Simulation summary

Ba3Nb5O15 [P4/mbm], (110) surface, ending in half a plane of Ba over O / DFT (r2SCAN) / directionally averaged tensile surface stress 0.0 N/m
Cd4KAs3 [No. 166], (0001) surface plane, terminated by half a plane of K over As / r2SCAN+rVV10 / directionally averaged tensile surface stress -0.1 N/m
Tl4S3 [No. 14], (100) surface plane, terminated by S over 2 Tl / r2SCAN+rVV10 / directionally averaged tensile surface stress 0.5 N/m
SmAg2Si2 [I4/mmm], (101) surface, ending in half a plane of Sm over Ag / DFT (r2SCAN) / directionally averaged tensile surface stress 0.4 N/m
Sc2FeSi2 [C2/m], (010) surface, ending in Sc2FeSi2 over Sc2FeSi2 / DFT (r2SCAN) / directionally averaged tensile surface stress 0.7 N/m
ordered AgTe0.5S1.5 [No. 9], (010) surface plane, terminated by S over Ag and S / DFT (r2SCAN) / directionally averaged tensile surface stress 0.4 N/m
Ir3Hf [No. 221], (110) surface plane, terminated by half a plane of Ir over HfIr / DFT (r2SCAN) / directionally averaged tensile surface stress 2.1 N/m
CeCoIn5 [P4/mmm], (100) surface, ending in half a plane of In over CeCoIn2 / DFT (r2SCAN) / directionally averaged tensile surface stress 0.8 N/m
UPdSb [P63/mmc], (10-10) surface, ending in PdSb over 2 U / DFT (r2SCAN) / directionally averaged tensile surface stress 2.0 N/m
NiFeP [No. 189], (10-10) surface plane, terminated by Fe over P / DFT (r2SCAN) / directionally averaged tensile surface stress 2.2 N/m
rock-salt SnTe [Fm-3m], (110) surface, ending in SnTe over SnTe / r2SCAN+rVV10 / directionally averaged tensile surface stress 0.5 N/m
CoMnHf2 [No. 123], (100) surface plane, terminated by half a plane of Hf over MnCo / DFT (r2SCAN) / directionally averaged tensile surface stress 1.9 N/m
MgYb2S4 [No. 227], (111) surface plane, terminated by half a plane of Yb over Mg / DFT (r2SCAN) / directionally averaged tensile surface stress -0.1 N/m
CuCa5O6 [No. 12], (131) surface plane, terminated by CuCa5O6 over CuCa5O6 / DFT (r2SCAN) / directionally averaged tensile surface stress 2.1 N/m
PtCaSi [No. 62], (001) surface plane, terminated by Ca over Pt / DFT (r2SCAN) / directionally averaged tensile surface stress 0.0 N/m
Bi4Y5Se [No. 87], (001) surface plane, terminated by Bi4Y5Se over Bi4Y5Se / r2SCAN+rVV10 / directionally averaged tensile surface stress 1.3 N/m
Cu2Sr2O5 [No. 55], (010) surface plane, terminated by O over Sr / DFT (r2SCAN) / directionally averaged tensile surface stress -0.7 N/m
HfP2 [No. 62], (100) surface plane, terminated by P over P and Hf / DFT (r2SCAN) / directionally averaged tensile surface stress 0.8 N/m
Cu3O2 [No. 166], (11-20) surface plane, terminated by half a plane of Cu over CuO2 / DFT (r2SCAN) / directionally averaged tensile surface stress -1.0 N/m
Sc7CoI12 [No. 148], (10-10) surface plane, terminated by I over I, I (out of ScI), Sc (out of ScI), I, Sc, I, I, Sc and CoSc / r2SCAN+rVV10 / directionally averaged tensile surface stress 0.0 N/m
AlPd5Ge [No. 123], (112) surface plane, terminated by 2 Pd over PdAlGe / DFT (r2SCAN) / directionally averaged tensile surface stress 1.3 N/m
Bi2Sr3O [No. 63], (010) surface plane, terminated by Sr over Bi / r2SCAN+rVV10 / directionally averaged tensile surface stress 0.3 N/m
In3Sr [No. 194], (10-10) surface plane, terminated by Sr over In / DFT (r2SCAN) / directionally averaged tensile surface stress -0.1 N/m
Pt7Ni2 [No. 162], (10-10) surface plane, terminated by NiPt2 over 3 Pt / DFT (r2SCAN) / directionally averaged tensile surface stress 1.3 N/m
GaZn2Rh4Zr [No. 123], (001) surface plane, terminated by half a plane of ZnGa over 2 Rh / DFT (r2SCAN) / directionally averaged tensile surface stress 2.3 N/m
Ba2AgP2O8 [No. 12], (20-1) surface plane, terminated by Ba over O / DFT (r2SCAN) / directionally averaged tensile surface stress -0.1 N/m
Sn2OCN2 [No. 56], (100) surface plane, terminated by half a plane of N over half a plane of C, Sn, half a plane of N and O / DFT (r2SCAN) / directionally averaged tensile surface stress 0.3 N/m
ZnBaF4 [No. 36], (010) surface plane, terminated by F over F and Ba / DFT (r2SCAN) / directionally averaged tensile surface stress 0.3 N/m
Si2NCl5 [No. 14], (010) surface plane, terminated by Cl over Cl and Cl / r2SCAN+rVV10 / directionally averaged tensile surface stress 0.0 N/m
AuAgTa [No. 129], (101) surface plane, terminated by TaAg over 2 Au / DFT (r2SCAN) / directionally averaged tensile surface stress 1.7 N/m
Ag3SnSe2S2 [C2], (100) surface, ending in half a plane of Ag over Se / r2SCAN+rVV10 / directionally averaged tensile surface stress 0.2 N/m
SrZnCrP2O8 [No. 2], (001) surface plane, terminated by Sr over O / r2SCAN+U / directionally averaged tensile surface stress -0.3 N/m